Calculations on Tl$_{2}$HoInI$_{6}$ (R3) with HSE06 (remark: 4f levels left out) yield a calculated band gap of 3.13 eV.